compound, space group, system, functional, result
Ag1.8Cu0.2ZnSnS4, I-42m, random alloy, hybrid DFT (HSE06), theoretical band gap bowing parameter 0.63 eV
Ti₂Te₃, R3̄, -, r2SCAN+rVV10, net magnetic moment μ 0.17 μB/atom